Simulation summary

Crystal, Space group, Theory, Formation energy [eV atom⁻¹]
Mn7O8, "C2/m, no. 12", r²SCAN+U, -1.9